formula; theory; interface energy [J/m²]
germanium(001) with a TiRh3 overlayer; r²SCAN; 0.14
LaZn4 on 4H-SiC(000-1); r²SCAN; 1.67
CoSi2 on Si(111), with segregated Y; r²SCAN; 0.42
WSi2 on Si(001), with segregated Bi; r²SCAN; 1.84